amorphous In-Zn oxide (In:Zn = 5:1), O atom (bonded to 3 In at 2.06 to 2.16 Å), defect-free, quenched sample 4 by HSE06 on r2SCAN geometries (remark: such values missed their lab check; a learned potential made the glass) -> ¹⁷O C_Q 5.12 MHz
Ti(0001) (clean surface), O atom (in CO; bonded to C, and to 3 Ti of the surface) of the adsorbed product of the step CoCp(CO)2 → Co(C5H5)(CO)* + CO*, adsorbed at a surface density of 0.84 × 10¹⁴ per cm² by RPBE ΔSCF on r2SCAN+rVV10 geometries (remark: its lab check passed, but had no case like this; the product may have lower forms) -> O 1s core-level binding energy relative to E_F (calibrated against one experimental peak) 532.37 eV
a 6-atom Nb cluster on bare MgO(100), lowest flat-lying form by r2SCAN+rVV10 -> d_min(Nb-Nb) in the cluster 2.21 Å, shortest adsorbate–O(surface) distance 2.19 Å, Bader net charge on the supported cluster (positive = electron-deficient) -0.15 e, net spin magnetisation of the cluster by Hirshfeld partitioning 0.0 μB, adhesion energy of the cluster to the support, without cluster relaxation energy (positive = attractive) 6.81 eV
bare Cu(110), reaction SiH2Cl2 → SiH2Cl* + Cl* (dissociative adsorption), 1.08 nm² cell by r2SCAN+rVV10 -> transition-state interatomic distance of the Si–Cl bond broken in the reaction 2.41 Å, lower-bound estimate of the transition structure's imaginary frequency 80 cm⁻¹